First-principles data

1. lithium astatide (LiAt) (space group F-43m): r2SCAN+rVV10 net magnetic moment μ 0.0 μ_B/atom
2. Bi2As (space group C2/m): r2SCAN+rVV10 net magnetic moment μ 0.0 μ_B/atom
3. AuGa2 (space group Fm-3m): r²SCAN heat of formation -0.2 eV/atom
4. Lu2Mn2O5 (space group P-3m1): r2SCAN+U volume per atom 13 Å3/atom
5. MgGa2O2 (space group I41/amd): r²SCAN heat of formation -1.6 eV/atom
6. Be8SiB4 (space group R3m): HSE06 calculated smallest direct band-gap energy Eg,dir 0.14 eV
7. CuPt3CrS5 (space group P-1): r2SCAN+rVV10 maximum on-site magnetic moment 2.70 μB, magnetisation μ0M 0.00 T, magnetic energy difference ΔE = E_other − EFM (lowest-energy other order) -4 meV per magnetic atom
8. MgMn3Ni4 (space group Im-3m): r²SCAN heat of formation -0.2 eV/atom
9. BaCdOS (space group I-4m2): r²SCAN K0 63 GPa
10. HgCd2O3 (space group R-3m): HSE06 calculated smallest direct band-gap energy Eg,dir 1.48 eV, calculated E_gap with SO coupling 1.34 eV
11. Zr2Co2NiCuAl2 (space group R3m): PBEsol calculated electronic band gap 0.0 eV
12. Li3Y2InF12 (space group C2/c), gap: G0W0: G₀W₀@r2SCAN (remark: may be a smaller cell's indirect gap) calculated Eg^dir (G0W0, no excitonic effects) 9.78 eV
13. Zn9Ti3V4N16 (space group P-4), double counting: following, bands: pbesol, kelvin: 600: PBEsol+DMFT at 600 K, paramagnetic DMFT-calculated electronic gap of the paramagnet 0.0 eV, m*/m_band (DMFT) 1.30, coefficient of the T-linear electronic heat capacity per formula unit in DMFT 46.9 mJ/(mol K²), largest screened local moment along one axis from paramagnetic DMFT 0.30 μB, maximum DMFT instantaneous local moment √⟨m_z²⟩ 1.60 μB
14. Co16Ni8Au3 (space group P-3m1): r²SCAN heat of formation 0.1 eV/atom
15. Y2Fe2C2H (space group Pmmm): r²SCAN density ρ 5.52 g/cm^3, E_coh 5.33 eV/atom, density of states at the Fermi level 0.244 per eV per atom
16. Na2Mg(SO3)2·2H2O (space group P-1), (001) face: r2SCAN+rVV10 surface energy per unit area 0.3 J/m2
17. osmium ditelluride (OsTe2) (space group Pnnm): r²SCAN calculated smallest direct band-gap energy Eg,dir 1.18 eV
18. V2RuAu (space group I4/mmm): r²SCAN heat of formation -0.1 eV/atom
19. Cu15Fe3Sc16AlTiO38N (space group Cm): r2SCAN+U volume per atom 12 Å3/atom
20. MgZn3S4 (space group I4/mmm): r²SCAN net magnetic moment μ 0.0 μ_B/atom
21. Ba3Pb2Sn2Ge2 (space group P-1): r2SCAN+rVV10 density ρ 6.67 g/cm^3, decomposition energy ΔEd (compound minus competing phases) 38 meV per atom, E_coh 3.74 eV/atom, density of states at the Fermi level 0.02 per eV per atom
22. Cs9In5Si7O26 (space group P1): r2SCANh calculated smallest direct band-gap energy Eg,dir 2.80 eV, density ρ 4.85 g/cm^3, decomposition energy ΔEd (compound minus competing phases) 71 meV per atom
23. Na11LiCd6Ge6S24 (space group P1): r2SCAN+rVV10 net magnetic moment μ 0.0 μ_B/atom
24. Ca2Cu5N3 (space group P1): r²SCAN density ρ 5.57 g/cm^3, decomposition energy ΔEd (compound minus competing phases) 43 meV per atom, E_coh 4.15 eV/atom, density of states at the Fermi level 0.18 per eV per atom